Tl on ZnS(001)
functional: DFT (r2SCAN)
interface energy E<sub>int</sub>: 0.265 J/m^2

film of PdCoO<sub>2</sub> on indium arsenide (001)
functional: DFT (r2SCAN)
interface energy E<sub>int</sub>: -1.66 J/m^2